[r²SCAN] IrPdIn (C2/m): mean distance from the Ir site to its 12 nearest neighbours = 2.839 Å